Calculated properties

(111) orthorhombic P<sub>4</sub>Se<sub>5</sub> surface in Pna2<sub>1</sub>, no. 33 by r²SCAN+D4 => surface energy 0.1 J/m2